First-principles data

DD-PBE0 on HSE06 geometries predicts that S on Si's site next to interstitial F in diamond cubic Si (Fd-3m) (charge 0, spin 1/2, about Cs symmetry, nucleus: Si with 1 F at 1.62 Å and 3 Si at 2.32 to 2.33 Å, 4.42 Å from the atom with the most spin) (remark: probably depends on the cell's size; sensitive to the k-mesh; the isotropic part lacks core polarization) has an isotropic ²⁹Si hyperfine coupling a of -17.8 MHz and an axial ²⁹Si hyperfine coupling b (A∥ = a + 2b) of -1.59 MHz.

HSE06 hybrid DFT gives the Si_C-Al_Si complex in 4H-CSi (P6₃mc) (4H polytype, charge 0, spin 1/2, on the quasi-cubic site of C and the quasi-cubic site of Si, about C3v symmetry, nucleus: Si with 3 Si at 2.16 to 2.17 Å and 1 Al at 2.36 Å, part of the defect and with the most spin) (remark: the isotropic part lacks core polarization) an isotropic ²⁹Si hyperfine coupling a of -135 MHz and an axial ²⁹Si hyperfine coupling b (A∥ = a + 2b) of -62.3 MHz.